First-principles data

| Crystal | Theory | Remark | Result |
|---|---|---|---|
| glassy As27Ge7S66 | a learned potential | - | density 2.754 g/cm³; number density 35.68 atoms/nm³; mean coordination 2.408 |
| amorphous Mo50B40Ti10 | r²SCAN | a learned potential made the glass | density 7.942 g/cm³; mean coordination 11.5; mean bond length 2.578 Å; formation energy -0.194 eV/atom |
| glassy Ag15Ge27S58 | r2SCAN+rVV10 | a learned potential made the glass | density 3.860 g/cm³; Young's modulus 28.7 GPa; mean coordination 3.23; mean bond length 2.377 Å; formation energy -0.215 eV/atom |
| amorphous Si50B30P20 oxide | r2SCAN+rVV10 | a learned potential made the glass | density 2.258 g/cm³; Young's modulus 50.3 GPa; mean coordination of the cations 3.76; mean bond length 1.542 Å; formation energy -2.69 eV/atom |
| amorphous Ni66W19La15 | r²SCAN | a learned potential made the glass | density 10.45 g/cm³; mean bond length 2.722 Å; formation energy 0.0213 eV/atom |
| amorphous Ga56Ge30Al14 oxide | r2SCAN+rVV10 | a learned potential made the glass | density 4.794 g/cm³; Young's modulus 107 GPa; mean coordination of the cations 4.69; mean bond length 1.863 Å; formation energy -2.06 eV/atom |
| melt-quenched amorphous Ni72P18W10 | r²SCAN | a learned potential made the glass | density 9.707 g/cm³; mean coordination 11.8; mean bond length 2.493 Å; formation energy -0.190 eV/atom |
| glassy Ga28Ge22Sb5Se45 | r2SCAN+rVV10 | a learned potential made the glass | density 4.950 g/cm³; Young's modulus 41.9 GPa; mean coordination 3.33; mean bond length 2.492 Å; formation energy -0.329 eV/atom |
| amorphous La78Hf14Zr8 oxynitride with 20% N | r2SCAN+rVV10 | a learned potential made the glass | density 6.490 g/cm³; Young's modulus 87.2 GPa; mean coordination of the cations 6.00; mean bond length 2.398 Å; formation energy -3.23 eV/atom |
| glassy Ti0.51Bi0.49O1.755 | r2SCAN+rVV10 | a learned potential made the glass | density 6.675 g/cm³; Young's modulus 73.5 GPa; mean coordination of the cations 5.64; mean bond length 2.143 Å; formation energy -2.44 eV/atom |
| glassy Si0.54La0.35Ti0.11O1.825 | r2SCAN+rVV10 | a learned potential made the glass | density 4.127 g/cm³; Young's modulus 72.6 GPa; mean coordination of the cations 5.18; mean bond length 2.074 Å; formation energy -3.32 eV/atom |
| melt-quenched amorphous Co0.6Fe0.3B0.1 | r²SCAN | a learned potential made the glass | density 8.230 g/cm³; mean coordination 12.5; mean bond length 2.488 Å; formation energy 0.0419 eV/atom |
| glassy Bi0.41Ti0.38Pb0.21O1.585 | r2SCAN+rVV10 | a learned potential made the glass | density 7.159 g/cm³; Young's modulus 56.0 GPa; mean coordination of the cations 5.28; mean bond length 2.199 Å; formation energy -2.20 eV/atom |
| glassy In0.5Si0.3W0.2O1.95 | r2SCAN+rVV10 | a learned potential made the glass | density 5.523 g/cm³; Young's modulus 70.2 GPa; mean coordination of the cations 5.05; mean bond length 1.965 Å; formation energy -2.25 eV/atom |
| glassy Si0.93Y0.07OxNy (N/(N+O) = 0.69) | r2SCAN+rVV10 | a learned potential made the glass | density 3.037 g/cm³; Young's modulus 182 GPa; mean coordination of the cations 4.15; mean bond length 1.784 Å; formation energy -1.66 eV/atom |
| glassy Hf0.54Ti0.22Ta0.13Zr0.11O2.065 | r2SCAN+rVV10 | a learned potential made the glass | density 7.813 g/cm³; Young's modulus 138 GPa; mean coordination of the cations 6.28; mean bond length 2.064 Å; formation energy -3.53 eV/atom |
| glassy Pb0.5Nb0.44Te0.06O1.72 | r2SCAN+rVV10 | a learned potential made the glass | density 6.396 g/cm³; Young's modulus 38.7 GPa; mean coordination of the cations 5.39; mean bond length 2.234 Å; formation energy -2.20 eV/atom |
| melt-quenched amorphous Co58Fe26Nb10Ta6 | r²SCAN | a learned potential made the glass | density 9.296 g/cm³; mean coordination 12.6; mean bond length 2.601 Å; formation energy 0.0649 eV/atom |
| melt-quenched amorphous B15Ni50W35 | r²SCAN | a learned potential made the glass | density 13.42 g/cm³; mean coordination 11.9; mean bond length 2.541 Å; formation energy 0.0749 eV/atom |
| glassy Si0.95Zr0.05OxNy (N/(N+O) = 0.4) | r2SCAN+rVV10 | a learned potential made the glass | density 2.609 g/cm³; Young's modulus 116 GPa; mean coordination of the cations 4.03; mean bond length 1.707 Å; formation energy -2.10 eV/atom |
| amorphous Sb28Si10Se57S5 | r2SCAN+rVV10 | a learned potential made the glass | density 4.527 g/cm³; Young's modulus 15.8 GPa; mean coordination 2.53; mean bond length 2.516 Å; formation energy -0.274 eV/atom |
| amorphous Al54Si36Y10 oxide | a learned potential | - | density 2.890 g/cm³; number density 77.16 atoms/nm³; mean coordination of the cations 4.441 |
| glassy Ge9Se50Te41 | r2SCAN+rVV10 | a learned potential made the glass | density 4.956 g/cm³; Young's modulus 17.0 GPa; mean coordination 2.31; mean bond length 2.561 Å; formation energy 0.0213 eV/atom |
| amorphous Fe83B17 | r²SCAN | a learned potential made the glass | density 7.418 g/cm³; mean coordination 12.3; mean bond length 2.490 Å; formation energy 0.0452 eV/atom |